Computed values

1. TaCo$_{2}$Cu (space group P4/mmm), neutral V$_{\mathrm{Co}}$ defect, 32-atom cell: HISS D(E) averaged from about 0.4 eV below to about 0.4 eV above E$_{F}$ 0.262 states/eV per atom
2. Ti2PtNiAl2 (space group P-6m2): r2SCAN D(E) averaged from about 0.4 eV below to about 0.4 eV above E$_{F}$ 0.761 states/eV per atom
3. Sc$_{2}$Ni$_{3}$Sn$_{2}$ (space group R3m), neutral V$_{\mathrm{Ni}}$ defect (8-fold site), 28-atom cell: LDA D(E) averaged from about 0.4 eV below to about 0.4 eV above E$_{F}$ 0.702 states/eV per atom
4. BaCu$_{2}$GaSe$_{4}$ (space group I$\bar{4}$2m), neutral Ga$_{\mathrm{Cu}}$ defect, 32-atom cell: WC D(E) averaged from about 0.4 eV below to about 0.4 eV above E$_{F}$ 0.261 states/eV per atom
5. Re$_{3}$P$_{4}$ (space group P$\bar{1}$): HISS D(E) averaged from about 0.4 eV below to about 0.4 eV above E$_{F}$ 0.274 states/eV per atom
6. distorted 1T-NbTe$_{2}$, Cd$_{\mathrm{Nb}}$ defect (site 2 of 2), 1 in 9: SOGGA D(E) averaged from about 0.4 eV below to about 0.4 eV above E$_{F}$ 0.543 states/eV per atom
7. ZrCu$_{9}$In$_{2}$ (space group R$\bar{3}$m): HSE06 D(E) averaged from about 0.4 eV below to about 0.4 eV above E$_{F}$ 0.357 states/eV per atom
8. In3GaP2Sb2 (space group R3m): MVS D(E) averaged from about 0.4 eV below to about 0.4 eV above E$_{F}$ 0.007 states/eV per atom